compound & symmetry & system & theory & remark & result \\
\hline
amorphous Ga-Zn-O with Ga:Zn = 1:5 & - & Zn atom (neighbours O at 1.91, 1.97, 2.02 and 2.16 Å; nearest metal Zn at 2.77 Å), defect-free, quenched sample 3 & LAK ΔSCF on r2SCAN geometries & not checked against measurements; a learned potential made the glass & Zn 2p chemical shift in binding energy, referenced to the average of all Zn sites in the defect-free film -0.29 eV \\
amorphous In-Ga-O with In:Ga = 2:1 & - & In atom (bonded to 6 O; 3.80 Å from the defect) at interstitial H (charge -1; as a hydroxyl; nearest metals In at 2.1 Å, In at 2.4 Å, In at 2.4 Å, In at 2.7 Å and In at 2.8 Å) & r2SCAN meta-GGA & such values missed their lab check, which had only other elements; a learned potential made the glass; the structure isn't a minimum in HSE06; it may ionize in a larger cell; metals trap two of the electrons, and in HSE06 such forms are almost never as stable as charge +1 & ¹¹⁵In C_Q 350 MHz; electric-field-gradient (EFG) asymmetry η 0.53 \\
amorphous InGaZnO_x (In/Ga/Zn molar ratio 3/1/2) & - & O atom (of those within 4 Å) whose 1s level changes most at an O vacancy (charge 0) & r2SCAN with half a core hole & such values missed their lab check; a learned potential made the glass; some sites may ionize in a larger cell; some sites include a lasting rearrangement of the glass & mean shift of the O K-edge absorption onset relative to the same atom in the defect-free structure (24 sites) -0.43 eV; lowest value over 24 sites of the oxygen K-edge X-ray absorption onset shift, referenced to the same atom without the defect -1.55 eV; edge-onset shift ΔE in the O K-edge absorption spectrum versus the same atom in the defect-free host, highest of 24 sites 0.16 eV; variability (1 SD) of the O K-edge absorption threshold shift across 24 sites 0.39 eV; site-averaged O K-edge onset shift ΔE$_{onset}$ for O bonded to 3 In and 1 Zn (5 sites, relative to the same atom in the defect-free cell) -0.31 eV; edge-onset shift of the O K-edge X-ray absorption, same atom with versus without the defect, mean over 5 sites bonded to 1 In, 1 Ga and 2 Zn -0.61 eV \\
cubic Mo$_3$Al & Pm-3n & freestanding (100) thin film (t = 0.19 nm), 1 atomic layer, both faces Al/Mo-terminated, 300 K, current along the less conductive in-plane <100> axis & RPBE on rescaled r2SCAN geometries & not checked against measurements; functionals differ widely on its moments & conductivity normalised by its bulk value at the same constant τ 1.13 \\